We ran PBE0-D3(BJ)//ωB97X-D3(BJ) on electron attachment to an isolated LaO(OH) molecule with dissociation into neutral LaO and the OH⁻ anion (remark: not checked against measurements) and found that its thermodynamic threshold (T = 0 K) is 3.03 eV.
We ran a collision-limit estimate on ωB97M-V//PBE0-D3(BJ) on the gas-phase reaction SnMe3(NEtMe) → SnMe3 + NEtMe (remark: not checked against measurements) and found that its maximum possible log10 k∞ at 200 °C, k∞ in s⁻¹ is -9.4, its maximum possible log10 k∞ at 300 °C, k∞ in s⁻¹ is -4.4 and its maximum possible log10 k∞ at 400 °C, k∞ in s⁻¹ is -0.8.
When the reaction NH3(g) → NH2* + H* (dissociative adsorption) at the two atoms of one dimer (bare Si and bare Si) on clean Si(001)-2×1 (2.36 nm² cell) is calculated with rev-vdW-DF2//r2SCAN+rVV10 (remark: not checked against measurements), the adsorption energy before reaction (negative if bound) is -1.48 eV and the ΔE_rxn from the separated reactants to the product is -2.10 eV.
When an O atom (bonded to 3 In and 1 Ga; to 2 In and 1 Ga without the defect; 3.64 Å from the defect) at interstitial H (charge +1; as a hydroxyl; nearest metals Zn at 2.4 Å, In at 2.6 Å, In at 2.7 Å, Zn at 2.8 Å and Ga at 2.9 Å) in amorphous In-Ga-Zn-O (In:Ga:Zn = 2:2:1) is calculated with HSE06 on r2SCAN geometries (remark: such values missed their lab check; a learned potential made the glass; the sign means little, as η is near 1), the NQCC C_Q for ¹⁷O is -2.33 MHz.